PBEsol run on tetragonal Co-Pt compound CoPt7 [I4/mmm, No. 139] finished: net magnetization = 0.44 μB/atom
LDA run on triclinic HgSc2SeTe3 [P1, No. 1] (remark: doubtful: it includes the strain energy of another functional's geometry) finished: E_form = -0.72 eV per atom